Calculated properties

At the HSE06@PBE level, an isolated sheet of Ba3 O4 Sn1 (-1% uniaxial strain along a shortest lattice vector) (remark: doubtful) shows an ionisation energy of 4.15 eV. According to BLYP, an isolated sheet of Ga1 In5 Se6 (+2% biaxial strain in its plane) has an ionisation energy of 5.58 eV. According to PBE, an isolated sheet of Ga1 In5 Se2 Te4 (+1% biaxial strain in its plane) has an ionisation energy of 5.45 eV. According to MS2, an isolated sheet of plumbous oxide has an ionisation energy of 4.73 eV. At the HSE06@PBE level, an isolated sheet of Ge2 P3 Si1 (+3% biaxial strain in its plane) shows an ionisation energy of 6.00 eV. At the HSE06 level, an isolated sheet of Bi1 S1 Sc1 Te2 (+1% biaxial strain in its plane) (remark: doubtful) shows an ionisation energy of 6.39 eV. According to PBEsol, an isolated sheet of Cd1 O2 Sn1 (remark: doubtful) has an ionisation energy of 5.15 eV. According to PBEsol, an isolated sheet of indium(II) sulfide (on the lattice of InSe) has an ionisation energy of 6.17 eV.